First-principles data

At the r2SCAN+D4 level, Ta2Te (P4/nmm, No. 129) shows a ρλ along the worst axis of 42.0 10⁻¹⁶ Ω m² and a plasma frequency averaged over directions in the layer plane of 2.58 eV.
According to a sum over the Fermi surface (r2SCAN on LDA's structure, without spin-orbit coupling), NbTaTe4 (P2/m, No. 10) has a ρλ along the worst axis of 27.4 10⁻¹⁶ Ω m² and a majority-minus-minority spin polarisation of the current of 0.0 %.